Computed values

| crystal | space group | method | V/N [Å^3/atom] |
|---|---|---|---|
| Mn4ZnAl | Cmmm | r²SCAN+rVV10 | 11.3 |